First-principles data

* Nb2Ni3Ru3 [Pmmm, orthorhombic]: DFT (r2SCAN) G 122 GPa, E-modulus 316 GPa, transverse contraction ratio 0.29, density 10.4 g/cc, bulk modulus 254 GPa, elastic anisotropy (universal index) 0.61
* In8Sn3Bi2 [C2/m, monoclinic], 119Sn Mössbauer resonance: DFT (r2SCAN) ⟨δ⟩ relative to CaSnO3 or SnO2 2.78 mm/s
* TlHg2UI6 [R-3, rhombohedral]: r²SCAN+U VB1–VB2 splitting in the spin channel of the VBM 0.00 eV
* LaNiZn2Ga [Imm2, orthorhombic]: DFT (r2SCAN) elastic constant C44 42.9 GPa, elastic constant C55 36.5 GPa, elastic constant C66 1.8 GPa